First-principles data

amorphous InGaZnO4 (cooled at 270 K/ps), In atom (bonded to 6 O at 2.10 to 2.30 Å), defect-free, quenched sample 3 by DFT (r2SCAN) (remark: such values missed their lab check, which had only other elements; a learned potential made the glass) => indium-115 quadrupolar coupling C_Q -94 MHz, quadrupolar asymmetry 0.59